Q: What does r²SCAN+rVV10 give for niobium ditelluride (NbTe2) [R3m]?
A: The crystal density is 6.98 g/cm^3, the decomposition energy (negative if stable) is -50 meV per atom, the cohesive energy of the solid is 4.47 eV/atom and the electronic density of states at the Fermi level N(E_F) is 0.41 per eV per atom.
In the lab, NbTe2 (C2/m) shows a density of 7.6 g/cm³.